Calculations on a normal Si–Si bond plus 2 extra H atoms near the interface of SiO2 with Si0.75Ge0.25(001) pseudomorphically strained to Si (1.6 Å into the Si0.75Ge0.25 from interface 1) with r2SCAN (remark: one site in one model; includes a wider rearrangement of the stack; its depth differs with its charge; not checked against measurements) yield a binding energy (positive if bound) relative to 2 separate atoms of interstitial H 8.3 Å into the Si0.75Ge0.25 (Fermi level at the VBM of Si0.75Ge0.25) of 2.38 eV, a binding energy (positive if bound) relative to 2 separate atoms of interstitial H 8.3 Å into the Si0.75Ge0.25 (Fermi level at mid-gap of Si0.75Ge0.25) of 2.80 eV and a binding energy (positive if bound) relative to 2 separate atoms of interstitial H 8.3 Å into the Si0.75Ge0.25 (Fermi level at the CBM of Si0.75Ge0.25) of 2.23 eV.